Ba2MnTeO6 (space group Fm-3m), transition: Néel
functional: DFT-r2SCAN
energy of disordered spins above the order: 6 meV per spin
share of their size that disordered spins keep: 100 %
change of pressure as the spins disorder: 0.0 GPa

MgMn₆In₂Ga₂Sn₂ (space group P6/mmm, hexagonal), transition: Néel
functional: DFT-r2SCAN
energy of disordered spins above the order: 84 meV per spin
share of their size that disordered spins keep: 101 %
change of pressure as the spins disorder: 1.2 GPa

Mn₆FeAlSi₂ (space group I4/m, tetragonal), transition: Curie
functional: DFT-r2SCAN
energy of disordered spins above the order: 156 meV per spin
share of their size that disordered spins keep: 106 %
change of pressure as the spins disorder: 3.8 GPa

Heusler Co₂MnSb, transition: Curie
functional: DFT-PBE
energy of disordered spins above the order: 123 meV per spin
share of their size that disordered spins keep: 83 %
change of pressure as the spins disorder: -1.5 GPa